DFT results

PET-MAD-S 1.6 (machine-learned potential) gives LaTaP2 (space group #166) a lowest optical phonon frequency at Γ (imaginary shown as negative) of 92.36 1/cm.